DFT results

Crystal & Symmetry & Case & Theory & Result \\
\hline
zinc-blende aluminum phosphide & - & Ru-for-Al substitution & HSE06 hybrid DFT & nearest-neighbour Ru–P distance, charge state +1 2.28 Å; off-centre displacement of the Ru atom at charge +1 0.05 Å; nearest-neighbour Ru–P distance, charge state 0 2.29 Å; off-centre displacement of the Ru atom at charge 0 0.08 Å; nearest-neighbour Ru–P distance, charge state -1 2.30 Å; off-centre displacement of the Ru atom at charge -1 0.03 Å \\
zinc-blende GaP & F-43m & Ru on Ga's site & DD-RSH-CAM & nearest-neighbour Ru–P distance, charge state +1 2.26 Å; off-centre displacement of the Ru atom at charge +1 0.06 Å; nearest-neighbour Ru–P distance, charge state 0 2.26 Å; off-centre displacement of the Ru atom at charge 0 0.07 Å; nearest-neighbour Ru–P distance, charge state -1 2.24 Å; off-centre displacement of the Ru atom at charge -1 0.25 Å \\
zinc-blende indium phosphide & F$\bar{4}$3m & Ru at an interstitial site & HSE06 hybrid DFT & nearest-neighbour Ru–P distance, charge state +2 2.45 Å; nearest-neighbour Ru–P distance, charge state +1 2.33 Å; nearest-neighbour Ru–P distance, charge state 0 2.37 Å \\
zinc-blende boron phosphide & - & Ru-for-B substitution & HSE06 hybrid DFT & nearest-neighbour Ru–P distance, charge state +1 2.15 Å; off-centre displacement of the Ru atom at charge +1 0.08 Å; nearest-neighbour Ru–P distance, charge state 0 2.15 Å; off-centre displacement of the Ru atom at charge 0 0.13 Å; nearest-neighbour Ru–P distance, charge state -1 2.13 Å; off-centre displacement of the Ru atom at charge -1 0.33 Å \\